DFT results

BaTa2O6 [P-31m], -0.8% biaxial strain in the (0001) plane by HSE06 => calculated energy band gap 5.89 eV; vs experiment: unstrained BaTa2O6 (orthorhombic): band gap = 4.1 eV
VFe$_4$AlPb$_2$ [R-3m] by PBEsol => electronic density of states near the Fermi level (within about 0.2 eV) 0.696 states/eV per atom, isotropic shear modulus μ (Hill approximation) 70.05 GPa, VRH Young's modulus 186.9 GPa, c$_{11}$ 286.2 GPa, c$_{12}$ 138.8 GPa, c$_{13}$ 145.6 GPa
La$_2$C$_2$SO [Cm] by PBEsol => maximum zone-centre phonon frequency ω$_{max}$ of the modelled cell 1848 1/cm
InGa3Al2P6 [Pmm2] by PBEsol => bulk modulus B$_0$ 82 GPa